W2MoO9 (tungsten molybdenum oxide) (Cmmm), +2% biaxial strain in the (001) plane / PET-OMAD-S (machine-learned potential) / average volume per atom 16 Å^3/atom
GeSiO3 (Pm-3m) / r²SCAN / average volume per atom 9 Å^3/atom